DFT results

| compound | space group | system | method | remark | result |
|---|---|---|---|---|---|
| T-phase (P42/nmc) ZrO2 (112) film with 8 layers of metal ions and vacuum on both sides | - | indexed in a 3.6 × 3.6 × 5.2 Å basis, double-sided HCl adsorption, 3 per side per 37 Å² cell | PBEsol on r²SCAN+rVV10 geometries | not checked against measurements | parent-crystal ΔE vs. bulk monoclinic (P21/c) 78.7 meV per cation |
| the gas-phase ion-pair formation e⁻ + AlBr3(py) → AlBr2(py)⁺ + Br⁻ + e⁻ | - | py: pyridine | B2GP-PLYP-D3(BJ)//ωB97X-D3(BJ) | not checked against measurements | thermodynamic threshold (T = 0 K) 6.76 eV |
| gas-phase reaction N2H4 → NH2NH + H | - | - | a collision-limit estimate on ωB97M(2)//PBE0-D3(BJ) with Lindemann falloff | not checked against measurements | lg(k_upper / s⁻¹) at 300 °C, 100 Pa of N2 -17.0 |
| cyclo[CH(SiI2)CHCHCHCH] adsorbed on Ni/Si-terminated NiSi(010) (axes b < a < c) | - | - | rev-vdW-DF2 | a bond is so stretched that an adsorbate may be little more than its pieces | net QTAIM charge on the adsorbate -1.22 e; ΔΦ upon adsorption (1 adsorbate per 1.16 nm²) -0.43 eV; maximum harmonic vibrational wavenumber of the adsorbate 3103 cm⁻¹ |
| low-density non-crystalline InGaZnO4 (mass density 5.53 g/cm³) | - | O atom (of a hydroxyl; neighbours Ga at 1.95 Å (which has 4 O), Ga at 2.17 Å (5 O), Zn at 2.20 Å (5 O); H at 0.976 Å; 0.98 Å from the defect) at interstitial H (charge +1; as a hydroxyl; nearest metals Ga at 2.4 Å, Ga at 2.6 Å, Zn at 2.6 Å, Zn at 2.9 Å and Ga at 3.0 Å) | r2SCAN | such values missed their lab check; a learned potential made the glass; the sign means little, as η is near 1 | nuclear quadrupole coupling constant C_Q of ¹⁷O -6.04 MHz; asymmetry parameter η of the electric field gradient tensor 0.97 |
| 1T'-molybdenum(IV) telluride | - | geometry optimized at the r²SCAN level, axis convention b < a < c | LAK | without dispersion, so weakly bound layers or chains may lie too far apart; its Fermi surface is small, so slight doping could change this greatly | product of bulk resistivity and electron mean free path ρ_0λ (constant λ, conductivity averaged over directions) 154 ×10⁻¹⁶ Ω m² |
| rock-salt MgO with 4 Be for Mg in 16 formula units | - | one quasi-random cell, (001) film at 0% biaxial strain, space group P1, pseudocubic axes a ≤ b, single domain at 0 K and fixed strain | r²SCAN+rVV10 with PBEsol's Born charges and ε∞ | not checked against measurements; r2SCAN+rVV10 missed a lab check of how strain shifts anatase's soft mode; r2SCAN+rVV10 misses the rise in permittivity seen in real (Be,Mg)O films | out-of-plane induced polarization at 1 MV/cm (softer sense) 0.79 μC/cm²; out-of-plane W_st at 1 MV/cm (softer field polarity) 0.40 J/cm³ |
| second transition state in the aqueous cleavage of the Si-Si bond of Si(SiH3)3-SiH3 (a cluster model of silicon) by HF | - | 3 further explicit waters, etchant at 1 mol/L, associative path; at this point: Si-Si breaks and 2 H transfers | ωB97M-V/SMD//B3LYP-D4 | - | Wiberg bond index of the Si–Si bond to the leaving group 0.05; IAO net charge q(Si) of the central atom 0.53 e; IAO charge on the leaving Si -0.21 e |
| AuAl2 | Fm-3m | interstitial H, another low site, H next to 1 Au and 2 Al, 1.56 Å from the nearest ideal Al site | PBEsol on rescaled r²SCAN geometries | not checked against measurements | relative energy E_rel with respect to the site most favoured by r2SCAN (H with 1 Au and 2 Al neighbours, no zero-point correction) 0.02 eV |
| bare Rh(111) | - | surface Rh atom (bonded to 9 Rh, and to O of the adsorbate; 0.1 Å above the adsorbate-free surface's top heavy atom) beside intact adsorbed iPrOH, coverage 1.01 per nm² | r²SCAN on r²SCAN+rVV10 geometries | - | Bader charge on Rh in the ground state 0.11 e; Q_Bader of Rh (final state, incl. core-hole charge) -0.01 e |
| polar orthorhombic ZrO2 whose cation sites are 6.25% Gd and 3.12% Ti, with 1.56% of the O sites vacant to compensate | - | at zero stress, single quasirandom Zr29Gd2TiO63 supercell without domain walls, tensor axes: 1 long axis, 3 along P (P = 0 in fluorite) | r²SCAN+rVV10 | not checked against measurements | d33,f (clamped film, along c) -3.91 pm/V |
| SiH3Br on the (110) surface of tungsten | - | - | detailed balance with unit sticking on optB88-vdW//rev-vdW-DF2 | the same calculation in rev-vdW-DF2 missed its lab check on binding energies; some starts fell apart, so it may be short-lived | log10 k_des(200 °C) in s⁻¹ -10.5; log10 k_des(300 °C) in s⁻¹ -5.7; log10 k_des(400 °C) in s⁻¹ -2.5 |